Computed values

crystal, space group, case, method, remark, result
Co at the coincidence interface of Mo(110) with N-terminated wurtzite AlN(000-1), -, "substituting on the most open Mo site, one solute atom per 0.84 nm², matched at 6:5 surface cells, rotated by 19.5°, AlN strained by 1.4% and -0.6%", r2SCAN, "not checked against measurements; an idealized interface, with no sites tried inside the AlN", "solute binding energy relative to a substitutional site in bulk Mo, negative if bound -0.05 eV"
hexagonal La2O3, P-3m1, "defect pair of a vacant oxygen site and an aluminum-on-lanthanum substitution, charge -1, at a 4-fold site of O, C1 but nearly Cs symmetry, atom: the defect's Al, with 3 O as neighbours", r2SCAN, -, largest wavenumber from the one-atom partial Hessian (rest of the lattice frozen) 412 cm^-1; middle principal Einstein frequency of the atom with the rest of the lattice held fixed 370 cm^-1; lowest principal Einstein frequency of the atom with the rest of the lattice held fixed 345 cm^-1
rock salt MgO, -, "defect pair of a scandium-on-magnesium substitution and a lithium-on-magnesium substitution, charge +1, spin 1/2, about Cs symmetry, nucleus: O with 5 Mg at 2.14 to 2.21 Å and 1 Li at 2.32 Å, with the most spin", HSE06, "HSE06, which gave the structure, may spread the hole too far", integrated p spin density inside the atomic PAW sphere 0.535 electrons
hexagonal GaN (P63mc) with Ca substituting for 2.78% of the Ga atoms (1.2×10²¹ cm⁻³), -, "neutral dopants in a periodic supercell, undoped r2SCAN lattice parameters, without SOC", LAK on r2SCAN geometries, not checked against measurements, computed host Eg without dopants 2.704 eV
α-cristobalite SiO2(101) with 4.9 single silanols per nm², -, "C atom (in C8H23OSb2Si2; bonded to 3 H and Si; one of 6 alike) of the adsorbed product of the step O-Sb(OEt)2* + Sb(SiMe3)3 → O-Sb(OEt)(Sb(SiMe3)2)* + SiMe3(OEt) (earlier: Sb(OEt)3 binds at O-H and loses OEt as EtOH), coverage 0.61 per nm²", r2SCAN ΔSCF on r2SCAN+rVV10 geometries, not checked against measurements; the product may have lower forms, initial-state part of the C 1s shift (relative to C bonded to 3 H and Si in gaseous Sb(SiMe3)3) 0.74 eV
SiH3N(CH3)2* scission to SiH2N(CH3)2* + H* over Ni-terminated δ-phase Ni2Si (100) (lattice axes b < a < c) carrying 5.7 preadsorbed CO per nm², -, slab cell with a surface area of 1.05 nm², harmonic transition-state theory on r2SCAN+rVV10//rev-vdW-DF2, "the same calculation in rev-vdW-DF2 missed its lab check on clean surfaces' barriers; the layer rearranges into a higher form than its reference, and a lower one may exist; may be too fast, as any rise to the separated fragments isn't counted", "log10(reaction probability per collision from the gas) at 300 °C, site blocking by the layer ignored 0.0"
"2L WSSe (SWSe–SeWS, AbA BcB stacking)", -, "+2% equibiaxial strain, bottom-up stacking notation, uppercase anions", optB86b-vdW, not checked against measurements, "Δφ (electrostatic potential in vacuum, above minus below) -45.1 mV; rigid-layer shear mode frequency 15.5 cm^-1; rigid-layer breathing mode frequency 26.6 cm^-1; valence band splitting at the K point (top two bands) 55 meV; change in average atomic-site electrostatic potential from the bottom layer to the top layer -43.6 mV"
fluorinated bixbyite In2O3(111) surface (3.4 bridging F/nm²), -, "surface In atom (bonded to 5 O, and to O of the adsorbate; 1.5 Å below the adsorbate-free surface's top heavy atom; one of 2 alike) beside reacted HCOOH (split into CHO2 (on In) and H (on O)), adsorbate coverage of 0.56 per nm²", PBEsol ΔSCF on r2SCAN+rVV10 geometries, "its lab check passed, but had no case like this; other products may be lower", In 3d5/2 CLS relative to the substrate component 0.36 eV